Calculations on SbPO4 [P21/m] with r2SCAN+rVV10 yield a hole density-of-states effective mass of 1.7 m₀, a valence-band effective DOS at 300 K of 5.7e+19 per cm³ and an energy separation between the two highest valence bands of 0.00 eV. With r2SCAN+rVV10, we obtain for ZnGaCl4 [P-1] a hole density-of-states effective mass of 12 m₀, a valence-band effective DOS at 300 K of 1.1e+21 per cm³ and an energy separation between the two highest valence bands of 1.31 eV.